First-principles data

| formula | system | theory | remark | result |
|---|---|---|---|---|
| a 5-layer stack of H-MoTe2 in AbA CaC AbA CaC AbA stacking | sites lettered from the bottom, anions in capitals | optB86b-vdW | not checked against measurements | calculated band gap Eg 0.84 eV |
| monoclinic (P21/c) ZrO2 with Ca on 6.25% of the cation sites and W on 6.25% of the cation sites | stress-free, one quasi-random Zr28Ca2W2O64 cell | GGA-PBEsol | not checked against measurements | calculated band gap Eg (counting any defect levels) 2.55 eV |
| rutile TiO2/GeO2 (100) superlattice | 2 and 1 cation planes in turn, stress-free, space group Pnnm | HSE06 on r2SCAN+rVV10 geometries | not checked against measurements | calculated band gap Eg 3.28 eV |
| tetragonal (P42/nmc) HfO2 with Mg on 6.25% of the cation sites and Ta on 12.5% of the cation sites | stress-free, one quasi-random Hf26Ta4Mg2O64 cell | r2SCAN+rVV10 | not checked against measurements; the tetragonal cell is distorted, and is tetragonal only on average | calculated band gap Eg (counting any defect levels) 3.99 eV |
| aluminum- and fluorine-doped HfO2 in the nonpolar Pbcn o-phase (6.25% of cation sites and 3.12% of anion sites, respectively) | stress-free, one quasi-random Hf30Al2O62F2 cell | HSE06 on r2SCAN+rVV10 geometries | not checked against measurements | calculated band gap Eg (counting any defect levels) 6.43 eV |
| P42/nmc Hf0.5Zr0.5O2 containing 6.25 cation% Al, compensating O vacancies on 1.56% and further uncompensated O vacancies on 1.56% of the O sites | stress-free, one quasi-random Hf15Zr15Al2O62 cell | HSE06 on r2SCAN+rVV10 geometries | not checked against measurements | calculated band gap Eg (counting any defect levels) 2.22 eV |
| anatase polymorph of TiO2 with substitution of 1 Ti by Sr and 2 O by F in every 16 formula units | lowest arrangement found, stress-free, space group P-4m2 | LDA | not checked against measurements | calculated band gap Eg 2.12 eV |
| polar orthorhombic HfO2 (space group 29) with cation-site Mn at 6.25% and compensating O vacancies on 3.12% of the O sublattice | stress-free, one quasi-random Hf30Mn2O62 cell | r²SCAN | not checked against measurements | calculated band gap Eg (counting any defect levels) 2.18 eV |
| polar orthorhombic HfO2 (space group 29) with cation-site Yb at 12.5% and compensating O vacancies on 3.12% of the O sublattice | stress-free, one quasi-random Hf28Yb4O62 cell, uniform polarization reversal with the polar and spacer layers swapping roles | HSE06 on r2SCAN+rVV10 geometries | 4f levels left out | calculated band gap Eg (at the transition state) 5.59 eV |
| Hf0.5Zr0.5O2 in the tetragonal P42/nmc structure with Ca replacing 6.25% of the cations, charge-balanced by vacancies on 3.12% of the O sites | stress-free, one quasi-random Hf15Zr15Ca2O62 cell | GGA-PBEsol | not checked against measurements; the tetragonal cell is distorted, and is tetragonal only on average | calculated band gap Eg (counting any defect levels) 3.97 eV |
| polar orthorhombic ZrO2 (space group 29) with cation-site Sr at 3.12% and compensating O vacancies on 1.56% of the O sublattice | (001) film at -1% biaxial strain, one quasi-random Zr31SrO63 cell | HSE06 on r2SCAN+rVV10 geometries | not checked against measurements | calculated band gap Eg (counting any defect levels) 5.12 eV |
| Al0.83Sc0.17N (wurtzite, compensated vacancies, cation sites 2.08% vacant, N sites 2.08% vacant) | stress-free, one quasi-random Al39Sc8N47 cell, uniform polarization reversal through the layered hexagonal structure | HSE06 on r2SCAN+rVV10 geometries | - | calculated band gap Eg (at the transition state) 2.24 eV |